Calculated properties

the reaction Ru(C2H5)Cp(CO)2* → RuCp(CO)2* + C2H5* on Ru(10-11) | rev-vdW-DF2 (remark: this method puts whole depositions too far uphill) | energy change of the surface reaction, each species adsorbed on its own -1.25 eV
SiI(ads) + H(ads) → HI(ads) + Si(ads) on Si-terminated HfSi(210) (axes b < c < a) | optB88-vdW//rev-vdW-DF2 (remark: not checked against measurements) | energy change of the surface reaction, each species adsorbed on its own 1.01 eV
GeSe with an amorphous structure, reaction Ge-Ge + CH3OH → Ge-OCH3 + H-Ge of one molecule with one Ge-Ge bond, minimum encountered when sampling such bonds | rev-vdW-DF2 on r2SCAN+rVV10 geometries (remark: the same calculation in r2SCAN+rVV10 missed its lab check on reaction energies; a learned potential made the glass) | E(product) − E(empty glass) − E(free molecule) 0.68 eV
CF₂C(OH)CHC(CF₃)OH* → CF₃C(O)CHC(CF₂)OH* + H* on Al/Cu-terminated η2-CuAl(001) (axes b < c < a) | RPBE//rev-vdW-DF2 (remark: not checked against measurements) | energy change of the surface reaction, each species adsorbed on its own -0.62 eV
Cl atom transfer from adsorbed MoCl₄ to the Si-terminated Mo₅Si₃(110) surface, leaving MoCl₃* | rev-vdW-DF2 (remark: this method puts whole depositions too far uphill; a bond is so stretched that an adsorbate may be little more than its pieces) | energy change of the surface reaction, each species adsorbed on its own -1.36 eV
the reaction Ti(N(CH3)2)2(Cp)* → Ti(N(CH3)2)2* + (Cp)* on Si/Ti-terminated C54-TiSi2(131) (axes a < b < c) | r2SCAN+rVV10//rev-vdW-DF2 (remark: this method puts whole depositions too far uphill) | energy change of the surface reaction, each species adsorbed on its own -0.67 eV
decomposition of CH₂CHCHC* into CHCHCHC* and H* over the Mo/Si-terminated (110) facet of MoSi₂ in its tetragonal phase | rev-vdW-DF2 (remark: not checked against measurements) | energy change of the surface reaction, each species adsorbed on its own 0.14 eV
the reaction AlH(CH3)2* → AlH(CH3)* + CH3* on Al/Ni-terminated NiAl(110) precovered with 22.4 Ni per nm², 0.94 nm² cell | optB88-vdW//rev-vdW-DF2 (remark: this method puts whole depositions too far uphill; the surface itself rearranges; the program warned about an electronic state; the layer rearranges into a higher form than its reference, and a lower one may exist; an adsorbed state may be short-lived; it may split as it lands; the layer rearranges into a lower form than its reference) | energy change of the surface reaction, each species adsorbed on its own -0.10 eV
Nb₂O₅ with an amorphous structure, reaction Nb-O + H2 → Nb-H + H-O of one molecule with one Nb-O bond, attack at the Nb of one NbO6 unit, 1.86 Å bond taken as typical, leaving O shared by 2 Nb with a bridging angle of 145° | rev-vdW-DF2 on r2SCAN+rVV10 geometries (remark: the same calculation in r2SCAN+rVV10 missed its lab check on reaction energies; a learned potential made the glass; other bonds change too; the search is unsure in glasses with a metal; reducing the cations instead may be far more favourable; the attacked bond doesn't fully break) | E(product) − E(empty glass) − E(free molecule) 0.91 eV
the reaction Si2H6* → 2 SiH3* on Ir(111) precovered with 7.8 Cl per nm², 1.03 nm² cell | RPBE//rev-vdW-DF2 (remark: not checked against measurements; the layer rearranges into a higher form than its reference, and a lower one may exist; a pose with a barely broken bond is lower; an adsorbed state may be short-lived; it may split as it lands; a bond is so stretched that an adsorbate may be little more than its pieces; the search may have missed a lower arrangement of the layer) | energy change of the surface reaction, each species adsorbed on its own -1.62 eV
reaction Al(iPr-amd)(CH3)2* → Al(CH3)2* + iPr-amd* on Co(0001), iPr-amd: N,N'-diisopropylacetamidinate | rev-vdW-DF2 (remark: this method puts whole depositions too far uphill) | energy change of the surface reaction, each species adsorbed on its own -0.13 eV
dissociation of adsorbed SiCl₂OCH₃ into adsorbed CH₃O and SiCl₂ on Si-terminated ZrSi₂(021) (lattice parameters c < a < b) | rev-vdW-DF2 (remark: not checked against measurements) | energy change of the surface reaction, each species adsorbed on its own -0.18 eV
H-terminated 4H-SiC(0001) (one H per surface Si atom), etch step (*C)3Si• + CF3I(g) → (*C)3SiI + CF3(g) (the dangling bond taking I from CF3I), simulation cell of 0.98 nm² | rev-vdW-DF2//r2SCAN+rVV10 (remark: not checked against measurements; on the hexagonally stacked one of this polytype's two terraces) | E_rxn (non-interacting products minus non-interacting reactants) -0.88 eV | relative energy of the adsorbed product state (separated reactants = 0) -0.98 eV | energy required to desorb the volatile reaction product 0.10 eV
CHCO* dissociation into CH* and CO* on Rh(100) | RPBE//rev-vdW-DF2 (remark: not checked against measurements) | energy change of the surface reaction, each species adsorbed on its own -1.23 eV
Si₂N₂O with an amorphous structure, reaction Si-O + CH3OH → Si-OCH3 + H-O of one molecule with one Si-O bond, 3 typical bonds, averaged | r2SCAN+rVV10 (remark: this method missed its lab check on reaction energies; a learned potential made the glass; at some sites the attacked bond doesn't fully break) | E(product) − E(empty glass) − E(free molecule) 2.22 eV
conversion of adsorbed Hf(NH)F₃ to adsorbed Hf(HF)NF₂ on the Hf/N-terminated HfN(100) surface | r2SCAN+rVV10//rev-vdW-DF2 (remark: this method puts whole depositions too far uphill) | energy change of the surface reaction, each species adsorbed on its own 3.18 eV
amorphous silicon oxycarbide with 9% C and no H (modelled as Si42C10O64), reaction Si-C + CH3OH → Si-OCH3 + H-C of one molecule with one Si-C bond, at one 1.94 Å bond picked for a low transition state, with the attacked Si bonded to 3 O and 1 C, and the leaving C to 4 Si at angles of 106°, 110° and 114° to the bond | r2SCAN+rVV10 (remark: this method missed its lab check on reaction energies; the glass is a bond-switching model) | E(product) − E(empty glass) − E(free molecule) -1.30 eV
elementary step Si₃H₈* → SiH₃SiHSiH₃* + H* on TaSi₂(101̄2) (Si termination) with CH₃ pre-adsorbed at 7.9 per nm², in-plane cell area 1.53 nm² | optB88-vdW//rev-vdW-DF2 (remark: not checked against measurements; the surface itself rearranges; the layer rearranges into a lower form than its reference; an adsorbed state may be short-lived; it may split as it lands; the layer rearranges into a higher form than its reference, and a lower one may exist; the layer has a lower arrangement that the search missed) | energy change of the surface reaction, each species adsorbed on its own -0.19 eV
hydrogen-terminated germanium (110) with one Ge-H bond per top-layer atom, etch step (*Ge)(*GeH)GeBr2 → the surface without it + GeBr2(g) (GeBr2 leaving; once the site has reacted with 1 HBr), simulation cell of 1.36 nm² | HSE06-D3(BJ)//r2SCAN+rVV10 with a ωB97M-V cluster correction (remark: not checked against measurements) | energy change to the adsorbed products prior to desorption 0.10 eV
the reaction Ni(tmeda)Cl* + Al(CH3)2Cl2* → Ni(tmeda)(CH3)Cl* + Al(CH3)Cl2* on Al-terminated Ni2Al3(10-11), tmeda: tetramethylethylenediamine | r2SCAN+rVV10//rev-vdW-DF2 (remark: this method puts whole depositions too far uphill; a bond is so stretched that an adsorbate may be little more than its pieces) | energy change of the surface reaction, each species adsorbed on its own 0.10 eV
the reaction Ni(PF3)4* → Ni(PF3)3* + PF3* on Ni/Si-terminated NiSi(010) (axes b < a < c) | optB88-vdW//rev-vdW-DF2 (remark: this method puts whole depositions too far uphill; the surface itself rearranges) | energy change of the surface reaction, each species adsorbed on its own -1.42 eV
the reaction H2* → 2 H* on Al/Ir-terminated IrAl(110) precovered with 3.9 Al per nm², 1.02 nm² cell | r2SCAN+rVV10//rev-vdW-DF2 (remark: not checked against measurements) | energy change of the surface reaction, each species adsorbed on its own -1.47 eV
SiH₃Cl* dissociating to SiH₂Cl* + H* on Co/Si-terminated CoSi(100) at 3.2 Me-amd/nm², 1.56 nm² cell, Me-amd: N,N'-dimethylacetamidinate | rev-vdW-DF2 (remark: not checked against measurements; the surface itself rearranges; the layer rearranges into a higher form than its reference, and a lower one may exist; it may split as it lands; the layer rearranges into a lower form than its reference; the layer has a lower arrangement that the search missed) | energy change of the surface reaction, each species adsorbed on its own -0.61 eV
BPSG (Si₂₈B₆P₄O₇₅ model, Si:B:P = 14:3:2), reaction P=O + H2 → P(H)-OH of one molecule with one P=O bond, P=O site (1.45 Å, chosen for a low product energy): attacked P bonded to 4 O, the O of the double bond to 1 P | rev-vdW-DF2 on r2SCAN+rVV10 geometries (remark: the same calculation in r2SCAN+rVV10 missed its lab check on reaction energies; the glass is a bond-switching model) | E(product) − E(empty glass) − E(free molecule) 0.32 eV
reaction Pt(CH2)(CH3)(cod)* → Pt(CH3)(cod)* + CH2* on Pt(111), cod: 1,5-cyclooctadiene | r2SCAN+rVV10//rev-vdW-DF2 (remark: this method puts whole depositions too far uphill; an adsorbate's ring lies on the surface, and has nearly left its metal) | energy change of the surface reaction, each species adsorbed on its own -0.30 eV
surface reaction SiH₂I₂(ad) → SiH₂I(ad) + I(ad) on the Si termination of tetragonal WSi₂(112) in the presence of preadsorbed Si (14.5 atoms per nm²), in-plane cell area 1.24 nm² | RPBE//rev-vdW-DF2 (remark: not checked against measurements; the surface itself rearranges; the layer rearranges into a lower form than its reference; an adsorbed state may be short-lived; the search may have missed a lower arrangement of the layer) | energy change of the surface reaction, each species adsorbed on its own -1.11 eV
amorphous GeS2, reaction S-S + NH3 → S-NH2 + H-S of one molecule with one S-S bond, lowest found in a search over such bonds | r2SCAN+rVV10 (remark: this method missed its lab check on reaction energies; a learned potential made the glass) | E(product) − E(empty glass) − E(free molecule) -0.44 eV
elementary step Al(N(CH₃)₂)2F(ads) → Al(N(CH₃)₂)2(ads) + F(ads) on ZrAl₃(110) (D0₂₃ structure, Al termination) | r2SCAN+rVV10//rev-vdW-DF2 (remark: this method puts whole depositions too far uphill) | energy change of the surface reaction, each species adsorbed on its own 0.39 eV
*SiCl₃I → *SiCl₂I + *Cl on the Co/Si-terminated CoSi₂(110) facet | rev-vdW-DF2 (remark: not checked against measurements) | energy change of the surface reaction, each species adsorbed on its own -1.26 eV
reaction CO* → C* + O* on Ni-terminated δ-Ni2Si(100) (axes b < a < c) precovered with 5.7 CO per nm², in-plane cell area 1.05 nm² | RPBE//rev-vdW-DF2 (remark: not checked against measurements) | energy change of the surface reaction, each species adsorbed on its own 1.89 eV
fluorinated m-ZrO₂(1̄11) with 18.0 F/nm², ligand transfer F* + SnCl4 → Cl* + SnFCl3, which hands Cl to a top Zr atom (originally bonded to 5 F and 3 O), surface area of 1.33 nm² per cell | ωB97M-V//r2SCAN+rVV10 (remark: not checked against measurements; the ligand ends on another atom; the starting site has a lower form; the surface is metastable, as it has a lower form) | energy of the separated products relative to the separated reactants 0.67 eV | reaction energy of the product desorption step 0.73 eV
amorphous HfO2 with 6.7 F per nm², etch step *HfF4 + HCl(g) → *HfF4-Cl + H (on 1 O), where Cl is shared with Hf (HCl splitting its H-Cl bond), at a site where one Hf atom starts bonded to O at 1.96, O at 2.03, O at 2.03, F at 2.16, F at 2.18, F at 2.25, F at 2.43 Å, 1.19 nm² cell | rev-vdW-DF2//r2SCAN+rVV10 (remark: not checked against measurements; one patch of a glass that a learned potential made; one site of one small amorphous model; other bonds change too; the product isn't quite the equation's; the surface is metastable, as it has a lower form) | reaction energy with the separated reactants as the zero of energy -0.97 eV